crystal & space group & method & formation enthalpy [eV atom⁻¹] \\
\hline
tetragonal BaAg4As3 & P4/mmm & r²SCAN & -0.3 \\
monoclinic Sr3RhPd & P21/c & r²SCAN & -0.3 \\
orthorhombic CaLaNiGa & Amm2 & r²SCAN & -0.4 \\
Y2MnCo2 & Immm & r²SCAN & -0.1 \\
monoclinic La4Bi2SbTe & P2/m & r²SCAN+rVV10 & -1.5 \\
orthorhombic Cr2FeB2 & Immm & r²SCAN & -0.2 \\
orthorhombic Ti5WMn6 & Cmmm & r²SCAN & -0.1 \\
rhombohedral Rb3Tl3CaBr8 & R-3m & r²SCAN+rVV10 & -1.6 \\